We ran rev-vdW-DF2 on the reaction PhEt* → cyclo[C(CHCH3)CHCHCHCHCH]* + H* on Ru(0001) (PhEt: ethylbenzene) and found that its transition-state C–H bond length for the bond being broken is 1.43 angstrom, its ν‡ (magnitude of the imaginary frequency, fixed slab) is 744 1/cm, its q_Bader(ads) at the TS is -0.41 e and its ZPE difference between transition state and initial state is -0.12 eV.